First-principles data

wurtzite GaN [P63mc], interstitial Ir, net spin 0 μB at charge +3 and 1 μB at charge +2, in a metastable form at charge +2; HSE (remark: one charge is never the lowest (negative U); the carrier changes its orbital on the way; such barriers missed their lab check, and real ones can be far lower); Marcus activation energy for electron capture by the defect in charge state +3: 0.05 eV; ΔE_b for hole capture, q = +2 (classical, from potential energy curves along the configuration coordinate): 0.08 eV; Marcus barrier for valence-band hole capture by the +2 charge state: 0.09 eV
monoclinic hafnium(IV) oxide [P21/c, no. 14], silver in an interstitial position (Ag_i), total magnetic moment 1 μB for q = +2 and 0 μB for q = +1; HISS (remark: other motions may carry the capture; one vibration describes it poorly; such barriers missed their lab check, and real ones can be far lower); Marcus activation energy for electron capture by the defect in charge state +2: 1.38 eV
beta-trisilicon tetranitride, nitrogen antisite on the silicon site (NSi), total magnetic moment 1 μB for q = -4 and 0 μB for q = -5; r²SCAN (remark: one charge is never the lowest (negative U); the same atoms are lower as another defect; an unsure charge correction; the carrier moves to other atoms on the way, and a lower barrier may exist; such barriers missed their lab check, and real ones can be far lower); Marcus barrier for valence-band hole capture by the -5 charge state: 1.63 eV
monoclinic gallium sesquioxide, arsenic on the oxygen site (AsO), at the O site with 3 Ga neighbors (average distance 1.91 Å), spin moment 1 μB in the 0 charge state and 0 μB in the -1 charge state; HISS (remark: one charge is never the lowest (negative U); the host also self-traps holes; such barriers missed their lab check, and real ones can be far lower); Marcus barrier for valence-band hole capture by the -1 charge state: 1.24 eV
c-elemental silicon, tungsten in an interstitial position (W_i), total magnetic moment 1 μB for q = +1 and 0 μB for q = 0; HSE (remark: such barriers missed their lab check, and real ones can be far lower); Marcus barrier for valence-band hole capture by the 0 charge state: 0.21 eV
low quartz (silicon(IV) oxide), phosphorus on the oxygen site (PO), total magnetic moment 0 μB for q = +3 and 1 μB for q = +2; r²SCAN (remark: it has rearranged away from the named sites; one charge is never the lowest (negative U); a lower electronic state was found; an unsure charge correction; one vibration describes it poorly; such barriers missed their lab check, and real ones can be far lower); Marcus activation energy for electron capture by the defect in charge state +3: 2.05 eV; ΔE_b for hole capture, q = +2 (classical, from potential energy curves along the configuration coordinate): 0.64 eV; Marcus barrier for valence-band hole capture by the +2 charge state: 0.41 eV